amorphous In-Zn oxide (In:Zn = 5:1), O atom (bonded to 3 In and 1 Zn at 2.15 to 2.20 Å), defect-free, quenched sample 4 | HSE06 on r2SCAN geometries (remark: such values missed their lab check; a learned potential made the glass) | C_Q (e²qQ/h) of ¹⁷O: 2.98 MHz
HfSiO4 (I41/amd), Sn on Hf's site, charge +1, spin 1/2, about C1 symmetry, nucleus: O with 1 Si at 1.60 Å and 2 Hf at 2.11 to 2.26 Å, 2.63 Å from the atom with the most spin | r2SCAN on HSE06 geometries | oxygen-17 quadrupole coupling constant (QCC): -2.19 MHz | net spin within the atom's Voronoi cell: 0.037 electrons
gaseous CrO2(CH3N(CH3)NH)Cl | ωB97X-D3(BJ) | permanent electric dipole moment (μ): 7.00 D
adsorbate-free TiC(100), ordered monolayer of the thiol C8H18S (R-SH → RS* + ½ H2, R = octyl), surface density 3.57 molecules per nm², 1 in each cell | rev-vdW-DF2 (remark: not checked against measurements) | monolayer formation energy per molecule from the uncoated substrate and the vapor (negative values favorable): -1.53 eV | area-normalised energy of reaction between the uncoated substrate and the vapour (negative when exothermic): -5.5 eV/nm² | work function of the bare surface: 4.68 eV